Q: What does r²SCAN give for V2CsF6 [#74]?
A: The density is 4.03 g/cm³, the energy above competing phases is -44 meV/atom, the cohesive energy is 4.96 eV/atom and the states at Fermi level is 0.21 per eV per atom.

Q: What does r2SCAN+rVV10 give for MoCrI6 [#146]?
A: The density is 5.40 g/cm³, the energy above competing phases is 1 meV/atom and the cohesive energy is 2.82 eV/atom.

Q: What does r2SCAN+U give for NiKO2 [#122]?
A: The density is 3.63 g/cm³ and the energy above competing phases is 52 meV/atom.

Q: What does r2SCAN+rVV10 give for Cr2SiO4 [#70]?
A: The density is 4.34 g/cm³, the energy above competing phases is 113 meV/atom and the cohesive energy is 5.77 eV/atom.

Task: estimate the PBE result for PrRe4Si2 [Pnnm].
Answer: density 13.40 g/cm³, energy above competing phases 24 meV/atom and states at Fermi level 0.46 per eV per atom

Q: What does r2SCAN+U give for Al4MnKRbO9 [#63]?
A: The density is 3.80 g/cm³ and the energy above competing phases is 11 meV/atom.

Task: estimate the r²SCAN result for Ac2AgO4 [#139].
Answer: density 8.94 g/cm³, cohesive energy 5.75 eV/atom and states at Fermi level 0.083 per eV per atom

Q: What does PBE give for AlSrGeH [#156]?
A: The density is 3.98 g/cm³, the energy above competing phases is -55 meV/atom and the cohesive energy is 3.27 eV/atom.